Relaxed structures from a DFT study of a Si vacancy near the interface of SiO2 on 4H-SiC(1-100)

They can include metastable forms and reference structures, such as a clean host or a free molecule. Learned potentials proposed many of the starting structures, and made any amorphous part.

A periodic cell (C80H4O69Si111, charge +2), relaxed in r2SCAN:
264
Lattice="12.3112 0 0 0 10.0772 0 -0.1149 0.7693 25.09" pbc="T T T"
Si 7.631 5.173 0.19
Si 4.538 5.283 0.172
C 7.768 7.077 0.207
C 1.5 7.185 0.238
C 4.614 7.196 0.155
H 3.043 10.034 0.173
Si 1.491 5.296 0.311
Si 10.762 5.148 0.351
C 10.752 7.039 0.37
Si 6.17 7.778 1.047
Si 6.105 2.698 1.137
Si 3.037 2.789 1.121
C 9.164 4.546 1.137
C 6.083 4.582 1.063
Si 3.065 7.767 1.121
Si -0.003 2.656 1.157
Si 9.195 2.703 1.224
C 0.004 4.541 1.184
C 3.045 4.681 1.192
Si 9.224 7.764 1.191
Si 12.293 7.764 1.175
C 3.052 9.636 1.198
C 12.246 9.643 1.192
C 6.176 9.661 1.158
C 9.202 9.659 1.177
Si 1.508 0.2 2.035
Si 4.602 0.21 2.013
C 1.539 2.093 2.04
C 4.56 2.108 2.012
Si 7.674 0.195 2.079
Si 10.734 0.191 2.086
C 7.643 2.091 2.071
C 10.754 2.085 2.073
Si 6.117 5.224 2.875
Si 9.194 5.217 2.916
Si 3.055 5.257 2.949
C -0.013 7.106 2.944
C 3.063 7.144 2.92
C 6.157 7.122 2.856
C 9.22 7.112 2.949
Si -0.011 5.206 2.952
Si 1.524 2.712 3.818
Si 4.578 2.717 3.796
Si 7.661 2.709 3.823
Si 10.754 2.707 3.827
C 4.592 4.607 3.822
C 7.652 4.598 3.81
C 10.746 4.594 3.826
Si 7.675 7.741 3.796
Si 10.76 7.736 3.825
Si 1.524 7.752 3.816
Si 4.611 7.759 3.771
C 1.51 9.64 3.825
C 4.603 9.648 3.805
C 7.677 9.629 3.844
C 1.529 4.601 3.868
C 10.747 9.624 3.851
Si 3.056 0.192 4.691
Si 6.133 0.194 4.692
Si 9.214 0.185 4.719
Si 12.288 0.187 4.713
C -0.021 2.085 4.718
C 3.054 2.09 4.716
C 6.119 2.087 4.696
C 9.211 2.081 4.715
Si 1.524 5.231 5.64
Si 4.592 5.235 5.59
Si 7.674 5.233 5.579
Si 10.758 5.227 5.596
C 1.522 7.124 5.614
C 4.604 7.13 5.575
C 7.679 7.122 5.585
C 10.759 7.116 5.609
Si 6.145 7.756 6.444
Si 3.046 2.712 6.481
Si 6.133 2.704 6.453
Si 9.221 2.705 6.477
Si 12.28 2.705 6.482
C -0.021 4.595 6.535
C 6.118 4.592 6.481
C 9.22 4.594 6.477
Si -0.024 7.74 6.494
Si 3.065 7.749 6.468
Si 9.22 7.746 6.474
C -0.027 9.628 6.499
C 3.055 9.639 6.485
C 6.138 9.642 6.477
C 9.221 9.632 6.499
C 3.078 4.602 6.564
C 7.675 2.08 7.345
Si 4.599 10.262 7.345
C 1.495 2.078 7.368
C 4.595 2.104 7.354
C 10.754 2.087 7.405
Si 1.506 10.258 7.363
Si 7.683 10.266 7.352
Si 10.755 10.264 7.387
Si 6.176 5.249 8.216
Si 9.236 5.227 8.237
C 6.17 7.118 8.223
Si -0.031 5.221 8.318
C -0.035 7.108 8.293
C 3.061 7.122 8.274
C 9.222 7.117 8.26
Si 3.075 5.248 8.355
Si 1.468 2.682 9.124
Si 4.624 2.723 9.103
Si 7.68 2.695 9.099
C 7.678 4.588 9.071
Si 1.503 7.722 9.143
Si 4.638 7.692 9.098
Si 7.697 7.761 9.13
C 4.611 9.576 9.118
C 7.692 9.635 9.134
Si 10.748 2.706 9.187
C 10.732 4.598 9.229
Si 10.733 7.745 9.179
C 1.493 9.61 9.155
C 10.756 9.633 9.176
C 1.535 4.565 9.251
C 4.655 4.679 9.389
C 3.051 2.011 9.863
C 6.117 2.038 9.922
C 9.193 2.086 10.035
Si 3.066 10.152 9.966
Si 6.138 10.235 9.972
Si 9.22 10.277 10.044
C -0.018 2.084 10.128
Si -0.032 10.254 10.084
C 5.046 5.351 10.728
Si 7.667 5.271 10.768
C 4.771 6.855 10.874
C 1.518 7.085 10.927
C 7.707 7.137 10.918
Si 1.446 5.19 11.049
Si 10.677 5.254 11.024
C 10.707 7.142 10.996
Si 2.99 2.382 11.573
Si 6.018 2.696 11.618
C 6.035 4.625 11.637
Si 3.135 7.595 11.701
C 6.126 9.632 11.738
Si 9.171 2.689 11.809
C 9.046 4.567 11.789
Si -0.042 7.739 11.82
Si 6.21 7.753 11.837
C 3.102 9.486 11.753
C 9.205 9.707 11.836
Si 12.242 2.726 11.942
Si 9.183 7.831 11.882
C -0.036 9.599 11.88
C 12.185 4.619 11.979
C 4.489 2.066 12.531
C 7.52 2.156 12.574
Si 4.599 10.214 12.63
C 1.576 2.002 12.675
C 10.691 2.071 12.742
Si 1.556 10.114 12.678
Si 7.621 10.343 12.658
Si 10.739 10.273 12.818
O 8.552 5.014 13.116
O 3.262 6.857 13.157
Si 2.784 5.316 13.29
O 12.22 7.089 13.321
Si 6.993 4.556 13.449
O 6.41 7.49 13.46
O 8.984 7.589 13.512
Si -0.023 5.496 13.664
H 10.646 2.462 13.77
O 7.11 2.93 13.765
O 3.908 4.373 13.944
O 2.106 2.397 13.969
Si 3.739 2.748 14.069
H 4.616 9.844 14.058
O 1.477 5.195 14.208
O 1.747 9.641 14.195
O 7.586 9.75 14.173
Si 7.67 8.122 14.348
O 10.812 9.79 14.373
O 6.39 5.144 14.774
O 11.289 5.127 14.856
O 4.298 2.201 15.437
O 2.822 7.718 15.724
Si 1.77 8.963 15.675
O 7.643 7.848 15.926
Si 11.185 9.391 15.919
O 0.239 8.499 15.957
Si 11.344 4.699 16.43
Si 6.126 5.185 16.377
O 11.028 3.112 16.465
O 5.122 6.441 16.538
O 9.951 8.66 16.633
O 2.293 10.1 16.712
O 11.535 0.624 16.769
Si 4.233 2.884 16.916
Si 3.998 7.541 16.855
O 5.519 3.832 17.021
O 2.972 3.886 17.029
O 7.582 5.23 17.003
O 0.497 4.943 17.103
O 4.629 9.047 17.077
O 10.213 5.491 17.234
Si 8.484 8.36 17.265
Si 11.72 2.036 17.465
O 0.965 2.43 17.676
Si 3.59 10.165 17.708
Si 1.564 3.933 17.819
O 4.178 1.59 17.879
Si 8.793 5.525 18.006
O 7.761 9.651 17.966
O 3.227 7.141 18.221
O 8.579 7.123 18.34
O 11.058 2.136 18.92
O 8.77 4.356 19.133
O 3.187 9.628 19.178
O 1.848 4.324 19.354
Si 8.013 10.204 19.514
Si 3.328 8.049 19.569
O 9.589 9.786 19.61
O 7.875 1.779 19.802
O 4.813 7.796 20.138
Si 8.53 3.245 20.329
O 11.689 8.168 20.351
Si 11.287 2.174 20.527
O 2.081 7.652 20.482
O 7.016 9.307 20.478
Si 10.668 9.384 20.746
Si 1.228 4.343 20.855
O 0.216 3.09 20.994
O 0.413 5.742 21.027
O 11.524 0.656 21.051
O 9.911 2.824 21.068
Si 0.608 7.353 21.069
Si 6.109 8.062 21.068
O 6.924 6.664 21.234
O 7.775 4.17 21.463
O 2.451 4.15 21.935
O 9.666 8.989 21.945
Si 7.793 5.646 22.168
O 9.232 6.43 22.355
O 5.493 8.332 22.532
O 0.611 7.886 22.584
Si 9.372 7.899 23.066
O 2.938 8.96 23.111
Si 2.752 4.507 23.484
Si 1.407 8.789 23.638
Si 4.476 8.929 23.608
O 7.306 5.474 23.722
O 0.775 10.305 23.683
O 4.966 10.495 23.739
O 4.101 5.419 23.759
O 7.65 0.907 23.856
O 10.502 0.879 23.888
O 1.465 5.417 23.908
O 7.998 8.252 23.909
H 10.705 5.487 24.035
O 10.651 8.131 24.045
Si 6.173 1.123 24.546
Si 11.992 1.043 24.557
Si 9.076 1.213 24.592
O 2.866 3.263 24.57
O -0.08 2.662 24.771
O 5.961 2.732 24.751
O 9.086 2.835 24.815

A periodic cell (C80H4O69Si111, charge +4), relaxed in r2SCAN:
264
Lattice="12.3112 0 0 0 10.0772 0 -0.1149 0.7693 25.09" pbc="T T T"
Si 7.626 5.112 0.131
C 7.884 7.022 0.08
C 4.642 7.199 0.138
Si 4.529 5.28 0.155
C 1.476 7.191 0.222
H 3.04 10.051 0.162
Si 10.731 5.088 0.317
Si 1.482 5.298 0.295
C 10.708 6.991 0.288
C 6.084 4.594 1.046
Si 6.096 2.701 1.136
Si 3.028 2.8 1.11
C 9.145 4.54 1.134
Si 3.051 7.787 1.13
Si 6.119 7.822 1.117
Si 9.177 2.692 1.233
Si 12.295 2.661 1.151
C 12.296 4.555 1.168
C 3.039 4.696 1.184
Si 12.294 7.805 1.197
C 3.047 9.65 1.186
C 6.181 9.674 1.155
C 9.196 9.685 1.174
C 12.227 9.661 1.182
Si 9.203 7.844 1.25
Si 1.5 0.219 2.038
Si 4.585 0.231 2.026
C 1.53 2.109 2.029
C 4.554 2.123 2.008
Si 7.659 0.22 2.106
Si 10.731 0.217 2.106
C 7.629 2.103 2.083
C 10.743 2.101 2.076
Si 6.109 5.23 2.875
Si 9.168 5.221 2.918
Si 12.27 5.217 2.944
Si 3.042 5.27 2.944
C 6.152 7.134 2.863
C 9.197 7.125 2.934
C 12.264 7.12 2.93
C 3.05 7.161 2.912
Si 1.51 2.727 3.817
Si 4.57 2.733 3.805
Si 7.646 2.726 3.846
Si 10.735 2.722 3.842
C 1.505 4.618 3.837
C 4.585 4.625 3.811
C 7.633 4.617 3.819
C 10.714 4.612 3.82
Si 1.506 7.774 3.819
Si 4.587 7.782 3.793
Si 7.653 7.766 3.836
C 1.497 9.658 3.815
C 4.596 9.666 3.803
Si 10.743 7.761 3.853
C 7.666 9.645 3.855
C 10.73 9.642 3.856
Si 3.043 0.214 4.7
Si 6.117 0.217 4.721
Si 12.277 0.208 4.727
C 3.044 2.107 4.708
C 6.106 2.109 4.713
C 9.195 2.1 4.731
C 12.278 2.102 4.711
Si 9.199 0.204 4.75
Si 7.64 5.246 5.614
Si 10.717 5.242 5.606
Si 1.487 5.25 5.61
Si 4.583 5.253 5.592
C 1.494 7.144 5.595
C 4.59 7.149 5.572
C 7.66 7.137 5.597
C 10.728 7.132 5.614
Si 3.037 2.725 6.485
Si 6.118 2.728 6.489
Si 9.201 2.718 6.509
Si 12.267 2.724 6.486
C 3.046 4.616 6.495
C 6.094 4.618 6.521
C 9.182 4.609 6.507
C 12.254 4.614 6.495
Si 3.04 7.778 6.462
Si 6.123 7.775 6.47
Si 9.195 7.762 6.507
Si 12.266 7.764 6.503
C 9.204 9.646 6.517
C 12.273 9.648 6.497
C 3.043 9.664 6.478
C 6.122 9.659 6.49
C 1.49 2.102 7.36
C 4.586 2.127 7.376
C 7.656 2.091 7.378
C 10.746 2.1 7.404
Si 1.497 10.286 7.374
Si 4.582 10.289 7.37
Si 7.663 10.274 7.39
Si 10.745 10.279 7.406
Si 2.98 5.275 8.249
C 3.029 7.149 8.238
C 6.137 7.146 8.239
Si 9.193 5.242 8.289
Si 12.234 5.242 8.275
Si 6.094 5.278 8.294
C 9.191 7.131 8.288
C 12.255 7.132 8.287
Si 1.476 2.709 9.128
Si 4.574 2.748 9.143
Si 7.668 2.701 9.145
C 1.47 4.606 9.14
Si 4.599 7.735 9.1
Si 1.491 7.777 9.143
C 4.589 9.624 9.134
Si 10.754 2.714 9.192
C 7.62 4.59 9.157
C 10.712 4.608 9.219
Si 7.654 7.747 9.168
Si 10.719 7.757 9.198
C 7.666 9.637 9.172
C 10.754 9.642 9.184
C 1.494 9.654 9.152
C 4.538 4.713 9.326
C 3.045 2.061 9.913
C 6.116 2.123 10.024
C 9.203 2.068 10.033
Si 3.051 10.246 10.005
Si 6.114 10.261 10.024
C -0.011 2.109 10.114
Si -0.027 10.283 10.093
Si 9.217 10.258 10.061
C 4.198 5.396 10.635
C 4.546 6.895 10.827
Si 7.71 5.192 10.899
Si 1.46 5.283 10.881
C 1.494 7.153 10.921
Si 10.748 5.254 11.019
C 7.639 7.07 10.966
C 10.7 7.141 11.008
Si 3.104 2.763 11.577
C 3.228 4.733 11.562
Si 9.269 2.624 11.806
Si 6.158 2.703 11.799
C 9.168 4.504 11.823
Si 3.084 7.724 11.752
Si -0.041 7.782 11.828
C 3.094 9.59 11.774
C 6.102 9.597 11.764
C 9.227 9.654 11.846
Si 0.022 2.758 11.933
C -0.006 4.652 11.918
Si 6.116 7.689 11.855
Si 9.169 7.784 11.906
C -0.006 9.642 11.885
C 1.684 2.112 12.634
C 4.565 2.156 12.592
C 7.675 2.036 12.666
C 10.783 2.07 12.733
Si 1.59 10.247 12.692
Si 7.649 10.232 12.674
Si 4.6 10.295 12.66
Si 10.78 10.272 12.814
O 8.838 4.848 13.223
O 3.357 7.027 13.217
O -0.048 7.109 13.317
Si 3.114 5.43 13.367
O 6.344 7.394 13.47
O 8.936 7.488 13.514
Si 0.143 5.514 13.609
H 10.698 2.456 13.76
Si 7.419 4.243 13.765
O 2.167 2.56 13.95
O 7.494 2.635 14.01
O 1.671 5.254 14.046
Si 3.8 2.822 14.141
H 4.611 9.89 14.078
O 4.097 4.452 14.205
O 7.567 9.638 14.183
O 1.746 9.732 14.209
Si 7.621 8.011 14.362
O 10.817 9.801 14.367
O 11.472 5.055 14.786
O 6.734 5.009 14.942
O 4.271 2.135 15.485
O 2.797 7.727 15.729
Si 1.771 8.994 15.661
O 7.644 7.74 15.945
O 0.248 8.505 15.932
Si 11.194 9.386 15.903
O 11.041 3.071 16.425
Si 11.355 4.658 16.36
O 5.08 6.393 16.403
Si 6.114 5.151 16.467
O 9.952 8.635 16.57
O 2.292 10.098 16.732
O 11.515 0.588 16.811
Si 3.992 7.51 16.824
Si 4.204 2.835 16.953
O 5.49 3.784 17.036
O 10.104 5.423 17.018
O 2.953 3.853 17.06
O 0.455 4.924 17.137
O 4.628 9.008 17.086
Si 8.52 8.312 17.243
O 7.414 5.286 17.35
Si 11.709 2.017 17.463
O 0.948 2.409 17.705
Si 3.589 10.13 17.72
Si 1.539 3.915 17.83
O 4.171 1.552 17.934
O 7.773 9.6 17.935
Si 8.839 5.519 18.027
O 3.279 7.069 18.217
O 8.736 7.127 18.363
O 11.036 2.151 18.92
O 8.96 4.346 19.156
O 3.175 9.565 19.182
O 1.821 4.328 19.363
Si 8.033 10.187 19.457
Si 3.34 7.991 19.554
O 9.612 9.779 19.571
O 7.907 1.764 19.735
O 4.819 7.771 20.165
Si 8.586 3.206 20.283
O 11.722 8.137 20.298
Si 11.296 2.152 20.518
O 2.111 7.582 20.5
O 7.051 9.298 20.459
Si 10.717 9.37 20.663
Si 1.212 4.327 20.856
O 0.207 3.073 21.019
Si 0.622 7.326 21.05
Si 6.13 8.067 21.041
O 11.569 10.702 21.014
O 9.907 2.744 21.107
O 0.393 5.723 21.071
O 6.953 6.67 21.23
O 7.771 4.129 21.394
O 2.446 4.138 21.931
O 9.73 8.954 21.893
Si 7.785 5.585 22.1
O 9.248 6.36 22.317
O 5.56 8.355 22.539
O 0.571 7.91 22.568
Si 9.396 7.835 22.934
O 2.949 8.933 23.105
Si 2.747 4.507 23.464
Si 1.408 8.799 23.604
Si 4.495 8.938 23.575
O 4.095 5.428 23.747
O 7.316 5.428 23.67
O 0.781 10.314 23.684
O 4.952 10.508 23.739
O 7.645 0.886 23.854
O 10.495 0.869 23.882
O 1.463 5.426 23.897
O 8.073 8.244 23.907
H 10.674 5.445 23.996
O 10.563 8.145 24.07
Si 6.167 1.134 24.531
Si 11.989 1.059 24.538
Si 9.07 1.227 24.57
O 2.864 3.273 24.565
O 5.97 2.739 24.749
O -0.1 2.674 24.762
O 9.07 2.841 24.815

A periodic cell (C80H4O69Si111), relaxed in r2SCAN:
264
Lattice="12.3112 0 0 0 10.0772 0 -0.1149 0.7693 25.09" pbc="T T T"
Si 7.621 5.171 0.183
Si 4.527 5.284 0.172
C 7.759 7.076 0.198
C 1.487 7.187 0.232
C 4.603 7.197 0.15
H 3.034 10.036 0.171
Si 10.743 5.148 0.347
Si 1.476 5.296 0.309
C 10.74 7.04 0.37
Si 6.16 7.779 1.049
Si 6.093 2.698 1.137
Si 3.025 2.788 1.123
C 9.147 4.547 1.128
C 6.073 4.583 1.052
Si 3.053 7.768 1.125
Si 9.18 2.703 1.225
Si 12.29 2.655 1.155
C 12.295 4.541 1.169
C 3.032 4.682 1.182
Si 9.21 7.765 1.193
Si 12.278 7.765 1.18
C 3.04 9.636 1.195
C 12.23 9.643 1.19
C 6.164 9.662 1.157
C 9.188 9.66 1.176
Si 1.494 0.2 2.037
Si 4.59 0.209 2.02
C 1.524 2.093 2.027
C 4.549 2.108 2.005
Si 7.661 0.196 2.088
Si 10.718 0.192 2.093
C 7.629 2.093 2.069
C 10.737 2.087 2.071
C 6.144 7.124 2.85
Si 6.105 5.224 2.875
Si 9.171 5.219 2.914
Si 12.271 5.207 2.942
Si 3.039 5.257 2.945
C 3.048 7.145 2.915
C 9.2 7.115 2.944
C 12.278 7.108 2.939
Si 1.505 2.712 3.811
Si 4.566 2.717 3.799
Si 7.644 2.713 3.831
Si 10.732 2.71 3.834
C 1.5 4.602 3.829
C 4.58 4.607 3.806
C 7.635 4.601 3.806
C 10.715 4.598 3.814
Si 7.658 7.743 3.809
Si 10.739 7.739 3.833
Si 1.506 7.754 3.818
Si 4.598 7.759 3.78
C 1.493 9.642 3.817
C 4.591 9.647 3.802
C 7.662 9.631 3.845
C 10.727 9.628 3.851
Si 3.041 0.19 4.694
Si 6.119 0.194 4.709
Si 9.195 0.189 4.736
Si 12.272 0.191 4.717
C 3.036 2.086 4.696
C 6.106 2.089 4.697
C 9.191 2.088 4.723
C 12.273 2.088 4.705
Si 1.483 5.233 5.599
Si 4.577 5.233 5.587
Si 7.648 5.234 5.593
Si 10.716 5.232 5.595
C 1.499 7.127 5.6
C 4.591 7.13 5.571
C 7.66 7.124 5.587
C 10.732 7.123 5.607
Si 3.031 2.711 6.469
Si 6.113 2.712 6.47
Si 9.193 2.714 6.501
Si 12.263 2.713 6.479
C 3.025 4.601 6.467
C 6.108 4.599 6.48
C 9.185 4.604 6.495
C 12.247 4.602 6.482
Si 3.048 7.747 6.474
Si 6.128 7.749 6.473
Si 12.268 7.75 6.496
Si 9.196 7.752 6.493
C 3.037 9.635 6.473
C 6.127 9.636 6.481
C 9.201 9.641 6.507
C 12.269 9.637 6.493
C 4.577 2.07 7.321
Si 4.581 10.261 7.346
C 1.484 2.083 7.351
C 7.649 2.093 7.374
C 10.739 2.095 7.397
Si 1.496 10.266 7.369
Si 7.66 10.274 7.382
Si 10.741 10.273 7.396
C 6.145 7.125 8.246
Si 3.007 5.236 8.264
Si 6.106 5.242 8.279
Si 9.183 5.239 8.283
Si 12.234 5.231 8.262
C 3.05 7.126 8.26
C 9.2 7.132 8.273
C 12.261 7.124 8.279
C 4.538 4.536 8.985
Si 1.473 2.7 9.119
Si 4.574 2.696 9.099
C 1.451 4.59 9.116
Si 1.504 7.748 9.142
Si 4.621 7.728 9.129
C 1.49 9.63 9.147
C 4.595 9.63 9.117
Si 7.645 2.724 9.151
Si 10.741 2.719 9.188
C 7.637 4.612 9.155
C 10.711 4.612 9.207
Si 7.67 7.76 9.166
Si 10.725 7.757 9.183
C 7.67 9.646 9.158
C 10.749 9.644 9.176
C 3.032 2.029 9.904
C 6.097 2.101 10.01
C 9.188 2.084 10.026
Si 3.05 10.22 10.001
Si 6.121 10.278 10.019
C -0.022 2.101 10.109
Si -0.028 10.274 10.083
Si 9.212 10.278 10.055
Si 1.46 5.238 10.87
Si 7.633 5.265 10.918
C 1.514 7.124 10.916
C 4.69 7.303 10.926
Si 10.726 5.265 11.008
C 7.703 7.152 10.955
C 10.72 7.153 10.991
Si 3.048 2.697 11.587
C 2.875 4.514 11.736
Si 6.052 2.745 11.775
Si 9.222 2.68 11.795
C 9.177 4.558 11.825
Si 3.108 7.674 11.762
Si -0.022 7.761 11.808
C 3.074 9.565 11.783
C 6.148 9.677 11.783
C 9.234 9.693 11.848
Si -0.009 2.753 11.929
C -0.055 4.643 11.93
Si 6.195 7.772 11.866
Si 9.193 7.821 11.888
C -0.017 9.624 11.878
C 6.447 4.512 12.066
C 4.507 2.086 12.596
C 1.617 2.041 12.664
C 7.633 2.112 12.676
C 10.746 2.081 12.722
Si 1.57 10.207 12.687
Si 4.591 10.272 12.654
Si 7.661 10.314 12.69
Si 10.773 10.289 12.799
O 8.922 4.879 13.241
O 3.31 6.92 13.21
O -0.048 7.102 13.311
Si 3.037 5.328 13.39
O 6.398 7.481 13.495
O 8.988 7.546 13.517
Si 0.117 5.505 13.619
H 10.668 2.479 13.744
Si 7.385 4.377 13.659
O 2.117 2.486 13.967
O 7.487 2.75 13.987
Si 3.76 2.77 14.123
H 4.608 9.817 14.06
O 1.611 5.239 14.163
O 1.726 9.688 14.211
O 7.631 9.704 14.206
O 4.042 4.393 14.273
Si 7.677 8.074 14.361
O 10.842 9.819 14.368
O 11.434 5.094 14.82
O 6.854 5.077 14.987
O 4.205 2.081 15.488
O 2.807 7.721 15.732
Si 1.774 8.978 15.658
Si 11.212 9.406 15.896
O 7.682 7.794 15.956
O 0.251 8.5 15.965
Si 11.335 4.679 16.376
Si 6.151 5.157 16.438
O 5.094 6.392 16.406
O 11.035 3.089 16.458
O 9.976 8.683 16.609
O 2.298 10.087 16.732
O 11.554 0.611 16.8
Si 4.012 7.508 16.811
Si 4.205 2.837 16.919
O 5.503 3.771 16.962
O 2.966 3.867 17.085
O 10.08 5.429 17.053
O 4.642 9.013 17.075
O 0.439 4.934 17.169
Si 8.537 8.35 17.26
Si 11.72 2.031 17.474
O 7.354 5.319 17.464
O 0.958 2.426 17.716
Si 3.604 10.137 17.704
Si 1.545 3.933 17.839
O 4.179 1.563 17.928
O 7.788 9.634 17.968
Si 8.814 5.543 18.062
O 3.292 7.078 18.205
O 8.749 7.16 18.377
O 11.053 2.136 18.935
O 8.967 4.367 19.188
O 3.197 9.575 19.172
O 1.835 4.335 19.375
Si 3.352 7.997 19.543
Si 8.034 10.207 19.502
O 9.61 9.8 19.616
O 7.909 1.791 19.785
O 4.832 7.772 20.143
Si 8.591 3.243 20.334
O 11.706 8.149 20.33
Si 11.303 2.148 20.537
O 2.099 7.588 20.454
O 7.029 9.318 20.477
Si 10.691 9.369 20.734
Si 1.221 4.336 20.869
O 0.222 3.074 21.014
O 11.567 10.705 21.043
O 9.927 2.765 21.122
O 0.397 5.73 21.057
Si 0.623 7.337 21.057
Si 6.122 8.068 21.067
O 6.946 6.675 21.237
O 7.801 4.175 21.443
O 2.45 4.146 21.942
O 9.69 8.973 21.933
Si 7.809 5.646 22.161
O 9.249 6.426 22.352
O 5.495 8.342 22.528
O 0.623 7.901 22.56
Si 9.382 7.895 23.063
O 2.934 8.967 23.108
Si 2.745 4.51 23.489
Si 1.402 8.794 23.638
Si 4.472 8.931 23.608
O 7.311 5.471 23.709
O 0.764 10.308 23.682
O 4.96 10.498 23.734
O 4.094 5.423 23.753
O 7.639 0.905 23.855
O 10.487 0.874 23.885
O 1.456 5.422 23.901
O 8.004 8.248 23.896
H 10.683 5.496 24.029
O 10.658 8.131 24.043
Si 11.977 1.041 24.56
Si 6.165 1.123 24.552
Si 9.063 1.211 24.597
O 2.858 3.263 24.566
O 5.953 2.733 24.747
O -0.1 2.66 24.764
O 9.072 2.834 24.812
